First-principles data

When the reaction O-[C3H9Si]* + Zr(NMe2)4 → O-Zr(NMe2)3* + [C3H9Si]NMe2 (Zr(NMe2)4 = tetrakis(dimethylamido)zirconium) at a full inhibitor layer of (dimethylamino)trimethylsilane (bound by SiMe3(NMe2) + H* → SiC3H9* + C2H7N; 2.8 per nm²) on amorphous SiO2 with 4.1 OH/nm² (supercell area 1.45 nm², p_gas = 10 Pa) is calculated with transition-state theory on HSE06-D3(BJ)//r2SCAN+rVV10 (remark: not checked against measurements; one patch of a glass that a learned potential made; the slab has a lower form; with estimated vibrations), the log10 of the rate constant of the reaction from the adsorbed state in s⁻¹ (250 °C) is -14.6.

When the reaction Ta(N(CH3)2)5(NH3)* → Ta(N(CH3)2)5* + NH3* on N-terminated ε-TaN(10-11) is calculated with harmonic transition-state theory on RPBE//rev-vdW-DF2, the log10 of the forward rate constant in s⁻¹ (200 °C) is 13.0, the log10 of the forward rate constant in s⁻¹ (300 °C) is 13.1, the log10 of the forward rate constant in s⁻¹ (400 °C) is 13.1 and the log10 of the backward rate constant in s⁻¹ (300 °C, per site at unit coverages) is -8.8.

When a substitutional nitrogen impurity (N_O) in an amorphous oxide of Ga and Zn in the atomic ratio 1:2 (on the site of a host O formerly bound to Zn (1.90 Å), Zn (1.92 Å), Zn (1.95 Å) and Zn (2.04 Å)) is calculated with HISS (remark: a learned potential made the glass; not checked against measurements, and a related check on crystals missed; one site in one model), the transition level below conduction band (+1/-1) is 1.75 eV and the transition level above valence band (+1/-1) is 2.07 eV.

We ran RPBE//rev-vdW-DF2 on the reaction 2 RuCl4(g) + 3 SiHCl3(g) + 7 H2(g) → Ru2Si3(s) + 17 HCl(g) (remark: this method missed its lab check, putting depositions too far uphill) and found that its electronic reaction energy is -0.01 eV, its reaction free energy with each gas at 1 bar (200 °C) is -3.21 eV, its reaction free energy with each gas at 1 bar (300 °C) is -3.87 eV and its reaction free energy with each gas at 1 bar (400 °C) is -4.53 eV.

When an O atom (neighbours Ga at 1.82 Å (which has 4 O), Zn at 1.95 Å (4 O), Ga at 1.96 Å (3 O); 3.04 Å from the defect) at an O vacancy (charge 0; the missing O was bonded to 1 In and 2 Ga; nearest metals Ga at 1.5 Å, In at 1.7 Å, Ga at 2.5 Å, Zn at 3.3 Å and In at 3.4 Å) in low-density amorphous structure of InGaZnO4 at 5.53 grams per cubic centimetre is calculated with LAK on r2SCAN geometries (remark: such values missed their lab check; a learned potential made the glass), the quadrupole coupling C_Q of ¹⁷O is 4.48 MHz and the field-gradient asymmetry η is 0.48.

When (cyclopentadienyl)trimethoxohafnium adsorbed on a full inhibitor layer of butanethiol (bound by BuSH → C4H9S* + ½ H2; 5.7 per nm²), less one molecule per cell, on bare Ru(0001) surface (surface cell area 1.57 nm²) is calculated with r2SCAN+rVV10, the shortest distance from the molecule's Hf to an inhibitor's H is 3.10 Å, the height of the precursor's Hf above the undisturbed layer's top heavy atom is 0.3 Å and the net Bader charge of the adsorbed molecule is -0.02 e.

When the gas-phase electron-impact dissociative ionization CH3CF3 + e⁻ → CH3⁺ + CF3 + 2e⁻ (parent molecule: 1,1,1-trifluoroethane) is calculated with B2GP-PLYP-D3(BJ)//ωB97X-D3(BJ) (remark: this method's mean absolute error is over its lab check's limit), the thermochemical threshold energy at 0 K is 14.03 eV.

We ran DFT-HSE06 on a Co interstitial defect (Co(i)) in GaN (remark: a lower state may be missing; this method missed its lab check on levels) and found that its zero phonon line (electron capture at charge +2) is 2.08 eV, its relaxation energy (electron capture at charge +2) is 0.65 eV, its mean phonon energy (electron capture at charge +2) is 71 meV, its lower bound on the Huang Rhys factor (electron capture at charge +2) is 9.1, its classical barrier to nonradiative capture (electron capture at charge +2) is 0.79 eV and its emission peak if radiative (electron capture at charge +2) is 1.43 eV.